Computed values

| Crystal | Symmetry | Functional | Density of states N(E) averaged over approximately E_F ± 0.2 eV [states/eV per atom] |
|---|---|---|---|
| Nb2NiV | #40 | HSEsol+SOC | 0.705 |